First-principles data

Pb2HfZr5O14 [Pm] | r²SCAN50 (remark: doubtful: it includes the strain energy of another functional's geometry) | energy relative to the composition-weighted average of PbZr3O7 and PbHf3O7 in their P21/m forms: 0.816 meV/atom
ScAu8Ga2 [P-1] | MACE-MPA-0 (machine-learned potential) | incompressibility: 113 GPa
P2S3 [Pmn21, no. 31], 2D form, 3 monolayers | rVV10 | cleavage energy: 0.28 J m-2
Ru3CoRh2Al6 [Cmmm, no. 65] | r2SCAN | atomic volume: 13.0 Å³ per atom
La2PdNiCu [P21/m, no. 11] | r2SCAN | N(E) within ~0.2 eV of E_F: 0.673 states/eV per atom
LiScI4 [C2/m], sheet, 4 layers | TM | theoretical smallest valence-to-conduction band gap at the same k-point: 1.713 eV
SrMgRh2Ge2 [P4mm], As substituting for Ge (site 1 of 2), 1 in 8 | r2SCAN | N(E) within ~0.4 eV of E_F: 0.384 states/eV per atom
Pt2AgS3 [P-3m1, no. 164], neutral sulfur-on-platinum antisite defect (6-fold site), 36-atom cell, chemical potentials of the pure elements | PET-OMat-S (machine-learned potential) | formation energy: 1.94 eV
SrNiSO2 [Cmcm, no. 63] | PBEsol | ω_max(Γ) of the simulation cell: 578.1 cm-1
Zr4RuN2 [Cmcm, no. 63], substitutional scandium impurity at the zirconium site (next to 2 N and 2 Ru), on 1 of 16 sublattice sites | BEEF-vdW (remark: doubtful: it includes the strain energy of another functional's geometry) | energy of substitution: 0.19 eV
Ca3UO6 [R-3, no. 148], substitutional scandium impurity at the calcium site, on 1 of 12 sublattice sites | LDA+U | cell spin magnetic moment: 1 μ_B | largest on-site spin moment: 0.804 μ_B
Pb8Se3Te5 [Pmm2], neutral Te vacancy (site 3 of 3), 32-atom cell, from the pure elements | mBEEF (remark: doubtful: it includes the strain energy of another functional's geometry) | formation energy: 2.17 eV
In2AlPSbAs [Pm, no. 6] | BEEF-vdW | theoretical band-gap energy: 0.00 eV
Cd4Zn4S5Te3 [P3m1], neutral Zn vacancy (next to 3 S and 1 Te), 48-atom cell | r2SCAN (remark: doubtful: the moment doesn't fit the electron count, so bands are partly filled on this k-mesh) | cell spin magnetic moment: 1.111 μ_B | largest on-site spin moment: 0.162 μ_B
Mg2Cr2O7 [C2/m, no. 12], (110) surface plane, 4.9 Å thick | HSEsol | total magnetic moment per atom: 0.18 μB/atom
Y2PtSi3 [P6/mmm, no. 191], substitutional arsenic impurity at the silicon site, on 1 of 12 sublattice sites | r2SCAN | N(E) within ~0.4 eV of E_F: 0.299 states/eV per atom
Rb2TiBrI5 [I4mm, no. 107], neutral iodine-on-bromine antisite defect, 36-atom cell, chemical potentials of the pure elements | LAK (remark: doubtful: it includes the strain energy of another functional's geometry) | formation energy: 0.62 eV
Pt3Al [P4/mbm], Y substituting for Pt (site 2 of 3), 1 in 24 | HSE06 | energy of substitution: -1.55 eV
La2FeCoCGe2 [Cm, no. 8] | PBEsol | Debye temperature (elastic): 327.4 K
Ca4GeS5 [I4, no. 79], (100) surface plane, 4.4 Å thick | HLE16 | theoretical smallest valence-to-conduction band gap at the same k-point: 1.888 eV
Fe2Hf3Si4 [C2/m, no. 12], (010) surface plane, 7.8 Å thick | MACE-MPA-0 (machine-learned potential) | surface formation energy: 2.05 J m-2
Sc2Co2Si [Immm, no. 71], (100) surface plane, 5.6 Å thick | r2SCAN | average nearest-neighbour interatomic distance: 2.383 angstrom | distance between the top and bottom atomic planes of the slab: 3.767 angstrom | shortest interatomic contact: 2.238 angstrom
K2Li2SSe [P4mm, no. 99], substitutional nitrogen impurity at the sulfur site, on 1 of 4 sublattice sites | SevenNet-0 (machine-learned potential) | energy of substitution: 4.57 eV
CaLaAgSe3 [P21/m, no. 11], substitutional sulfur impurity at the selenium site (next to 1 Ag), on 1 of 12 sublattice sites | r2SCAN | theoretical widest band gap in the vicinity of the Fermi level: 1.175 eV | theoretical E_gap (HOMO-LUMO): 1.175 eV
CdS [R3m], neutral S vacancy (site 5 of 5), 40-atom cell | LDA | theoretical widest band gap in the vicinity of the Fermi level: 1.068 eV | theoretical E_gap (HOMO-LUMO): 1.068 eV [measured: undoped CdS (hexagonal (greenockite)): band gap 2.42 eV (direct)]
HgZnS2, thin film exposing the (11-20) face, ~8 Å thick, indexed on the ordered crystal's axes | MS-B86bl | ionization potential (IP): 5.81 eV
Sc4GaAl2N7 [Cm, no. 8] | r2SCAN | theoretical widest band gap in the vicinity of the Fermi level: 1.163 eV | theoretical E_gap (HOMO-LUMO): 1.163 eV
delafossite YCuO2 [R-3m, no. 166], substitutional lithium impurity at the copper site, on 1 of 13 sublattice sites | DD-RSH-CAM | theoretical widest band gap in the vicinity of the Fermi level: 5.117 eV | theoretical E_gap (HOMO-LUMO): 5.117 eV [measured: undoped YCuO2 (phase not stated): optical gap 3.5 eV]
Sr2NH [R-3m, no. 166], neutral copper interstitial, 28 atoms per supercell | PBEsol (remark: doubtful) | theoretical widest band gap in the vicinity of the Fermi level: 0.742 eV
Ga3AlSiO8 [Cm], P substituting for O (site 6 of 8), 1 in 16 | PBEsol (remark: doubtful) | cell spin magnetic moment: 0.500 μ_B | largest on-site spin moment: 0.195 μ_B
YNi4Cu8 [C2/m, no. 12], neutral copper-site vacancy (10-fold site), 26-atom cell, chemical potentials of the pure elements | r²SCAN+rVV10 | formation energy: 1.42 eV
Zr3Ti3SiAs2 [P-62m], (10-10) surface, 17.9 Å film | HSE06 | N(E) within ~0.2 eV of E_F: 0.486 states/eV per atom